- Mo2STe3 in P3m1, neutral S vacancy, 24-atom cell, from the pure elements: rVV10 defect formation energy 3.48 eV